First-principles data

trigonal Al1 As1 Ga1 Sb1 [P3m1], -1% isotropic strain within the (0001) plane / HSE06@PBE / theoretical smallest direct gap 0.972 eV
LiNa2CuSe2 [P-6m2], +1% biaxial strain in the (0001) plane, other dimensions held / PW91 / theoretical smallest direct gap 0.406 eV
trigonal Al2 As2 Ga1 P1 [P3m1], under an applied pressure of 1 GPa / PBE+D3(BJ) / theoretical smallest direct gap 1.485 eV
monoclinic Cd8 Se3 Te5 [Pm], -3.6% strain applied along the [010] axis / HSE03 / theoretical smallest direct gap 0.784 eV
Rb4STe [R-3m] / HSE06 / theoretical smallest direct gap 2.669 eV
orthorhombic O5 Sn1 W1 [Pmc2_1], +3% isotropic strain within the (100) plane / HSE06 / theoretical smallest direct gap 4.225 eV
tetragonal Cd1 Mg2 S4 Zn1 [I-42m] / HSE06@PBE / theoretical smallest direct gap 3.278 eV
SnCdO2 [P4mm], at 3 GPa / LDA (VWN) / theoretical smallest direct gap 1.031 eV